Calculated properties

crystal	system	method	remark	result
an isolated pair of neutral He and Ba atoms	lowest electronic state found, head-on collision, by centre-of-mass energy	scalar-relativistic PBE0	not checked against measurements	distance of closest approach (at 1 eV) 2.067 Å; distance of closest approach (at 3 eV) 1.716 Å; distance of closest approach (at 10 eV) 1.354 Å; distance of closest approach (at 30 eV) 1.022 Å; distance of closest approach (at 100 eV) 0.718 Å; distance of closest approach (at 300 eV) 0.4878 Å
free pair of neutral nitrogen and iridium atoms	lowest-lying state found, central collision (b = 0), energy in the centre-of-mass frame	scalar-relativistic r2SCAN	not checked against measurements; lacks spin-orbit coupling, which matters here	distance of closest approach (at 1 eV) 1.276 Å; distance of closest approach (at 3 eV) 1.244 Å; distance of closest approach (at 10 eV) 1.164 Å; distance of closest approach (at 30 eV) 1.036 Å; distance of closest approach (at 100 eV) 0.849 Å
an isolated pair of neutral Al and Tl atoms	lowest electronic state found, head-on collision, by centre-of-mass energy	scalar-relativistic CCSD(T)	not checked against measurements	distance of closest approach (at 300 eV) 0.823 Å
free pair of neutral thallium and bismuth atoms	lowest-lying state found, central collision (b = 0), energy in the centre-of-mass frame	scalar-relativistic PBE0	not checked against measurements	distance of closest approach (at 300 eV) 1.086 Å; distance of closest approach (at 1000 eV) 0.824 Å; distance of closest approach (at 3000 eV) 0.614 Å
free pair of neutral molybdenum and thallium atoms	lowest-lying state found, central collision (b = 0), energy in the centre-of-mass frame	scalar-relativistic ωB97M-V	not checked against measurements	distance of closest approach (at 300 eV) 0.987 Å; distance of closest approach (at 1000 eV) 0.742 Å; distance of closest approach (at 3000 eV) 0.541 Å
an isolated pair of neutral Li and Ti atoms	lowest electronic state found, head-on collision, by centre-of-mass energy	scalar-relativistic LDA	not checked against measurements	distance of closest approach (at 1000 eV) 0.253 Å; distance of closest approach (at 3000 eV) 0.1384 Å
free pair of neutral phosphorus and tantalum atoms	lowest-lying state found, central collision (b = 0), energy in the centre-of-mass frame	scalar-relativistic PBE0	not checked against measurements	distance of closest approach (at 1000 eV) 0.569 Å; distance of closest approach (at 3000 eV) 0.4002 Å
an isolated pair of neutral Ne and Cl atoms	lowest electronic state found, head-on collision, by centre-of-mass energy	scalar-relativistic Hartree-Fock	not checked against measurements	distance of closest approach (at 1000 eV) 0.3675 Å; distance of closest approach (at 3000 eV) 0.2253 Å
free pair of neutral silver and lanthanum atoms	lowest-lying state found, central collision (b = 0), energy in the centre-of-mass frame	scalar-relativistic LDA	not checked against measurements	distance of closest approach (at 1000 eV) 0.724 Å; distance of closest approach (at 3000 eV) 0.526 Å
an isolated pair of neutral V and Te atoms	lowest electronic state found, head-on collision, by centre-of-mass energy	scalar-relativistic MP2	not checked against measurements	distance of closest approach (at 1000 eV) 0.613 Å; distance of closest approach (at 3000 eV) 0.4309 Å
free pair of neutral sulfur and bromine atoms	lowest-lying state found, central collision (b = 0), energy in the centre-of-mass frame	scalar-relativistic MP2	not checked against measurements	distance of closest approach (at 1 eV) 1.688 Å; distance of closest approach (at 3 eV) 1.619 Å; distance of closest approach (at 10 eV) 1.472 Å; distance of closest approach (at 30 eV) 1.277 Å; distance of closest approach (at 100 eV) 1.014 Å; distance of closest approach (at 300 eV) 0.748 Å
free pair of neutral potassium and thallium atoms	lowest-lying state found, central collision (b = 0), energy in the centre-of-mass frame	scalar-relativistic LDA	not checked against measurements	distance of closest approach (at 300 eV) 0.876 Å; distance of closest approach (at 1000 eV) 0.635 Å; distance of closest approach (at 3000 eV) 0.4459 Å